Crystal & Case & Functional & Remark & Potential energy V (zero for the slab at rest with the projectile far away) [eV] \\
\hline
clean Si(100) surface with the p(2×2) buckled-dimer reconstruction & one impact of a neutral 15 eV Ar atom, incident along the normal, on a line that passes 1.79 Å from Si at the top and 0.84 Å from Si 1.4 Å below the top, slab at 0 K, at the moment of the greatest force on the projectile & r²SCAN+rVV10 on r²SCAN geometries & not checked against measurements; one trajectory, not a mean & 5.55 \\
monolayer of MoS2 & one impact of a neutral 25 eV Ar atom, incident along the normal, aimed at a point 0.1 Å from the highest Mo atom, on a line that passes 1.77 Å from S at the top and 1.80 Å from S at the top, slab at 0 K, at the moment of the greatest force on the projectile & RPBE on r²SCAN geometries & not checked against measurements; one trajectory, not a mean & 17.97 \\
bare W(110) & one impact of a neutral 50 eV Ar atom, incident along the normal, aimed at a point 0.1 Å from the highest W atom, on a line that passes 0.10 Å from W at the top and 1.48 Å from W 2.1 Å below the top, slab at 0 K, at the moment of the greatest force on the projectile & PBEsol on r²SCAN geometries & not checked against measurements; one trajectory, not a mean & 40.83 \\
bare Pt(111) & one impact of a neutral 6.8 eV Xe atom, incident at 30° from the normal, on a line that passes 1.38 Å from Pt at the top and 1.12 Å from Pt at the top, slab at 0 K, at the moment of the greatest force on the projectile & r²SCAN+rVV10 on r²SCAN geometries & not checked against measurements; one trajectory, not a mean & 2.91 \\
amorphous SiO2 with 4.1 Si-CH3 per nm² & one impact of a neutral 25 eV Ar atom, incident along the normal, aimed at a point 0.1 Å from the highest Si atom, on a line that passes 1.28 Å from H 1.7 Å above the top and 1.40 Å from C 0.8 Å above the top, slab at 0 K, at the moment of the greatest force on the projectile & PBEsol on r²SCAN geometries & not checked against measurements; one trajectory, not a mean; a learned potential made the glass & 12.55 \\